formula; case; functional; remark; result; experimental value
BaWO4(001) (scheelite structure)/Cd(0001) interface; -; r²SCAN+rVV10; -; spacing 2.79 Å; -
Pt3Ga on ZnO(0001); -; DFT-r2SCAN; -; interface energy 0.90 J/m²; -
rhombohedral ZnTiO3(10-14) on top of cubic CdS(110); -; r²SCAN+rVV10 with HSE06 band edges; -; "valence offset (film less substrate) -1.48 eV; conduction offset (film less substrate) 1.17 eV"; -
WSi2(110)/Si(111) interface with As substituted for Si; 1.95×10¹⁴ cm⁻²; DFT-HSE06; "an idealized interface; the same calculation in r2SCAN failed its lab check"; "electron barrier 0.11 eV; hole barrier 1.05 eV"; -
Nb2AlC on GaP(001); -; DFT-r2SCAN; -; interface energy 0.43 J/m²; -
TaS2–ML Bi2Se3 interface; -; r²SCAN+rVV10; -; "unrelaxed work of separation 0.269 J/m²; spacing 3.233 Å; work function of the contact 6.131 eV; change of vacuum level on adding the sheet -0.247 eV"; -
crystalline Ru3Ir electrode on HfO2, with 2 O/nm² at the interface; -; DFT-r2SCAN; a learned potential made the glass; "work function of the parted electrode 5.659 eV; unrelaxed work of separation 2.012 J/m²"; -
A15 Nb3Au(100)/orthorhombic HfSi2(010); -; r²SCAN+rVV10; -; "work of separation 4.65 J/m²; shortest distance across 2.52 Å; contact potential -0.88 eV"; -
MoTeSe on PtSeTe; -; r²SCAN+rVV10 with HSE06 band edges; -; electron barrier from the lower sheet into the upper -0.389 eV; -
HfO2(101) (tetragonal zirconia structure)/Al(111) interface; -; r²SCAN+rVV10; this method failed its lab check; "work of separation 1.01 J/m²; work of adhesion (at most twice the metal's surface energy) 1.01 J/m²; contact angle 91 degrees"; -
Be3Ir on amorphous SiO2; -; r²SCAN with HSE06 band edges; "a learned potential made the glass; doubtful"; hole barrier 5.491 eV; -
rhombohedral LaAlO3(01-12) on top of cubic SrTiO3(100), coincidence cell 3; -; r²SCAN+rVV10 with dielectric-dependent hybrid r²SCAN band edges; this method missed its lab check; "valence offset (film less substrate) 0.10 eV; conduction offset (film less substrate) 2.54 eV"; the interface of SrTiO3 with LaAlO3: valence band offset 0.35 eV (SrTiO3's edge is the higher, LaAlO3 film grown by molecular beam epitaxy on SrTiO3, core-level photoemission)